crystal & theory & remark & result \\
\hline
a-Zr₆₀Si₂₆P₁₄ & r²SCAN & a learned potential made the glass & density 5.719 g/cm³; mean coordination 11.3; mean bond length 3.005 Å; formation energy -0.801 eV/atom \\
a-(In₂O₃)₀.₄₀₃(Ga₂O₃)₀.₂₁(ZnO)₀.₂₄₂(SiO₂)₀.₁₄₅ & r²SCAN & a learned potential made the glass & static dielectric constant 14.4 \\
a-Ge₂₀As₂₁P₁₅Te₄₄ & r2SCAN with HSE06's shift & a learned potential made the glass; this method failed a lab check: Tauc gap, between like materials & calculated Tauc gap 0.511 eV \\
W₃₉Ca₃₁Zr₃₀ metallic glass & r²SCAN & a learned potential made the glass & density 7.199 g/cm³; mean coordination 12.2; mean bond length 3.261 Å; formation energy 0.370 eV/atom \\
a-Si₀.₇₇Y₀.₂₃O₀.₄₆₆N₀.₉₄₆ & r2SCAN+rVV10 & a learned potential made the glass & density 3.523 g/cm³; Young's modulus 161 GPa; mean coordination of the cations 4.51; mean bond length 1.924 Å; formation energy -1.86 eV/atom \\
amorphous Sb10Ge9Se81 & r²SCAN & a learned potential made the glass & static dielectric constant 11.3 \\
a-(In₂O₃)₀.₆₀₃(SiO₂)₀.₃₄₇(Ga₂O₃)₀.₀₅ & r2SCAN with HSE06's shift & a learned potential made the glass & refractive index at 633 nm 1.954 \\
a-(SnO₂)₀.₇₁(Ga₂O₃)₀.₁₆₁(In₂O₃)₀.₁₂₉ & r2SCAN with HSE06's shift & a learned potential made the glass & refractive index at 633 nm 2.053 \\
a-Ge₆Sb₃₁Se₆₃ & r2SCAN+rVV10 & a learned potential made the glass & density 5.007 g/cm³; Young's modulus 18.2 GPa; mean coordination 2.57; mean bond length 2.586 Å; formation energy -0.180 eV/atom \\
a-Al₀.₃₇Hf₀.₃₅Zr₀.₂₈O₁.₅₀₇N₀.₂₀₅ & r2SCAN with HSE06's shift & a learned potential made the glass & calculated Tauc gap 4.44 eV; refractive index at 633 nm 2.079 \\
a-(HfO₂)₀.₇₇(MgO)₀.₂₃ & r²SCAN & a learned potential made the glass & static dielectric constant 17.5 \\
a-(La₂O₃)₀.₄₄₃(Ta₂O₅)₀.₁₉₇(ZrO₂)₀.₃₆₁ & r²SCAN & a learned potential made the glass & static dielectric constant 23.3 \\
amorphous Zr69Si26Hf5 oxide & r2SCAN with HSE06's shift & a learned potential made the glass & calculated Tauc gap 5.25 eV; refractive index at 633 nm 1.989 \\
a-Y₀.₅₁Si₀.₄₉O₁.₄₄₉N₀.₁₉₈ & r2SCAN+rVV10 & a learned potential made the glass & density 4.076 g/cm³; Young's modulus 107 GPa; mean coordination of the cations 5.31; mean bond length 2.081 Å; formation energy -3.21 eV/atom \\
a-(In₂O₃)₀.₄₆(SnO₂)₀.₄₃₈(ZnO)₀.₁₀₂ & r2SCAN with HSE06's shift & a learned potential made the glass & refractive index at 633 nm 2.115 \\
a-SiO₁.₇₁₄N₀.₁₉ & a learned potential & - & density 2.323 g/cm³; number density 69.85 atoms/nm³; mean coordination of the cations 3.998 \\